When rhombohedral BiY₃K₄O₈ (R3̄m) is calculated with r²SCAN shifted to the HSE06 gap with spin–orbit coupling, the ordinary refractive index at 589 nm is 2.04 and the n (E ∥ c, λ = 589 nm) is 1.93. We ran r²SCAN shifted to the HSE06 gap on Ba2Bi2O5 (P21/c) and found that its refractive index at 589 nm in a direction 26° from the a axis is 2.21, its index of refraction along b at a wavelength of 589 nm is 2.24 and its index of refraction at 589 nm for light polarized 16° from the c-axis is 2.34. We ran r²SCAN+rVV10 shifted to the HSE06 gap on C14H13N3O7 (P-1) and found that its refractive index at 589 nm in a direction 31° from the a axis is 1.54, its refractive index n at 42° from [010] (λ = 589 nm) is 2.08 and its index of refraction at 589 nm for light polarized 44° from the c-axis is 2.24. We ran r²SCAN+rVV10 shifted to the HSE06 gap on triclinic C₂₄H₃₀F₈N₂O₆ (P1̄) and found that its refractive index at 589 nm in a direction 44° from the a axis is 1.50, its refractive index n at 33° from [010] (λ = 589 nm) is 1.67 and its index of refraction at 589 nm for light polarized 29° from the c-axis is 1.74. When tetragonal Be₂Sm₂GeO₇ (P4̄2₁m) is calculated with r²SCAN shifted to the HSE06 gap, the ordinary refractive index at 589 nm is 1.88 and the n (E ∥ c, λ = 589 nm) is 1.85. When tetragonal Sr₄SbAsO (I4mm) is calculated with r²SCAN+rVV10 shifted to the HSE06 gap, the ordinary refractive index at 589 nm is 3.11 and the n (E ∥ c, λ = 589 nm) is 2.96. When orthorhombic C₆H₆O₆U (Pnnm) is calculated with r²SCAN+rVV10 shifted to the HSE06 gap, the RI at 589 nm (along a) is 1.81, the index of refraction along b at a wavelength of 589 nm is 1.86 and the n (E ∥ c, λ = 589 nm) is 1.67. When trigonal NiNaIO₆ (P312) is calculated with r²SCAN shifted to the HSE06 gap, the ordinary refractive index at 589 nm is 2.42 and the n (E ∥ c, λ = 589 nm) is 2.01. We ran r²SCAN shifted to the HSE06 gap on rhombohedral AlSc₃Na₄O₈ (R3̄m) and found that its ordinary refractive index at 589 nm is 1.87 and its n (E ∥ c, λ = 589 nm) is 1.77. When rhombohedral Sn₂CuLiCl₆ (R3) is calculated with r²SCAN+rVV10 shifted to the HSE06 gap, the ordinary refractive index at 589 nm is 2.09 and the n (E ∥ c, λ = 589 nm) is 2.01. We ran r²SCAN+rVV10 shifted to the HSE06 gap on C16H17NO3S (P-1) and found that its index of refraction at 589 nm for light polarized 50° from the c-axis is 1.60, its refractive index at 589 nm in a direction 37° from the a axis is 1.93 and its refractive index n at 28° from [010] (λ = 589 nm) is 2.01. We ran r²SCAN+rVV10 shifted to the HSE06 gap on triclinic C₂₄H₂₃NO₅S (P1) and found that its refractive index at 589 nm in a direction 43° from the a axis is 1.62, its refractive index n at 41° from [010] (λ = 589 nm) is 1.88 and its index of refraction at 589 nm for light polarized 32° from the c-axis is 1.98. We ran r²SCAN shifted to the HSE06 gap on tetragonal Bi₂PtFeHf₂ (I4̄2d) and found that its ordinary refractive index at 589 nm is 6.09 and its n (E ∥ c, λ = 589 nm) is 4.97. When orthorhombic Dy₂SrO₄ (Pnma) is calculated with r²SCAN shifted to the HSE06 gap, the RI at 589 nm (along a) is 1.93, the index of refraction along b at a wavelength of 589 nm is 1.97 and the n (E ∥ c, λ = 589 nm) is 1.95. We ran r²SCAN+rVV10 shifted to the HSE06 gap on K4HfSe4 (P42/nmc) and found that its ordinary refractive index at 589 nm is 2.06 and its n (E ∥ c, λ = 589 nm) is 2.07. When rhombohedral CeNa₂Br₆ (R3̄) is calculated with r²SCAN+rVV10 shifted to the HSE06 gap, the ordinary refractive index at 589 nm is 2.02 and the n (E ∥ c, λ = 589 nm) is 2.00. We ran r²SCAN+rVV10 shifted to the HSE06 gap on monoclinic Sn₂(SO₄)F₂·H₂O (P2₁/c) and found that its refractive index at 589 nm in a direction 43° from the a axis is 1.84, its index of refraction along b at a wavelength of 589 nm is 1.85 and its index of refraction at 589 nm for light polarized 42° from the c-axis is 1.88. We ran r²SCAN+rVV10 shifted to the HSE06 gap on triclinic C₆H₄O₂NCl (P1̄) and found that its RI at 589 nm (almost normal to the bc plane) is 1.52, its index of refraction at 589 nm for light polarized 14° from the c-axis is 1.91 and its refractive index n at 41° from [010] (λ = 589 nm) is 2.04. We ran r²SCAN+rVV10 shifted to the HSE06 gap on orthorhombic CeBr₂Cl (Cmcm) and found that its RI at 589 nm (along a) is 1.90, its index of refraction along b at a wavelength of 589 nm is 1.81 and its n (E ∥ c, λ = 589 nm) is 1.90. When Cu2O3 (Fdd2) is calculated with r²SCAN shifted to the HSE06 gap, the RI at 589 nm (along a) is 4.24, the index of refraction along b at a wavelength of 589 nm is 4.25 and the n (E ∥ c, λ = 589 nm) is 3.75. We ran r²SCAN shifted to the HSE06 gap on monoclinic Sm₃SbO₃ (C2/m) and found that its index of refraction along b at a wavelength of 589 nm is 3.40, its refractive index at 589 nm in a direction 12° from the a axis is 2.93 and its index of refraction at 589 nm for light polarized 41° from the c-axis is 3.28. We ran r²SCAN shifted to the HSE06 gap on orthorhombic TaBiCa₂O₆ (Cmc2₁) and found that its RI at 589 nm (along a) is 2.01, its index of refraction along b at a wavelength of 589 nm is 1.96 and its n (E ∥ c, λ = 589 nm) is 2.06. When monoclinic RhSiTe (P2₁/c) is calculated with r²SCAN shifted to the HSE06 gap, the index of refraction along b at a wavelength of 589 nm is 4.59, the refractive index at 589 nm in a direction 21° from the a axis is 4.54 and the index of refraction at 589 nm for light polarized 46° from the c-axis is 5.17. We ran r²SCAN+rVV10 shifted to the HSE06 gap on rhombohedral In₂RbCsI₈ (R3̄) and found that its ordinary refractive index at 589 nm is 2.03 and its n (E ∥ c, λ = 589 nm) is 1.99.